Simulation summary

Q: What does r2SCAN meta-GGA give for Mo(W) (15-fold site) in W₃CoB₃ (Cmcm) (1/18 substitution)?
A: The substitution energy is -0.20 eV.